Within r²SCAN+rVV10 and r²SCAN, Sr2CaSe3 in Immm is found to have a Frohlich coupling strength for holes of 2.06, a polaronic binding energy of a hole of 58 meV, a h⁺ polaron eff. mass of 1.1 m₀ and an average LO phonon energy of 27 meV.